With RPBE, we obtain for MgSiN2 [P3m1] a mean atomic volume of 11 Å³ per atom.
With PBE+U, we obtain for Na₂CdCrF₇ [Ima2, #46] a lattice parameter along the a axis of 11.05 Å, a lattice parameter b of 7.701 Å and a c lattice constant of 7.769 Å.
With DFT-PBEsol, we obtain for In₂GaP₃ [P3m1, #156] ((0001) plane strained biaxially by +1.5%, remaining dimensions unchanged) a computed bandgap of 0.4 eV.
Calculations on Rh3Ge2Se2 [R-3m] with SCAN (remark: doubtful: it includes the strain energy of another functional's geometry) yield a formation energy per atom of -0.3 eV/atom.